DFT results

crystal & theory & remark & energy of the undecet relative to the singlet [kJ/mol] \\
\hline
gaseous [MnCl2]2 & r2SCAN-D4//PBE0-D3(BJ) & a ground state's spin is unsure & 8.8 \\